First-principles data

Q: What does DFT (r2SCAN) give for CaCrO2 (P4/mmm) (remark: not the ground state)?
A: The density of states N(E) averaged over approximately EF ± 0.2 eV is 0.364 states/eV per atom, the mean Fermi speed is 2.833 10⁵ m/s and the largest atomic spin magnetic moment is 3.109 μB.

Q: What does SevenNet-0 (machine-learned potential) give for Ni4Au5 (No. 139) (remark: doubtful: it relaxed to a cell whose proportions differ from the given one's by over 8%; without LO-TO splitting)?
A: The highest optical phonon frequency at Γ is 173 cm-1.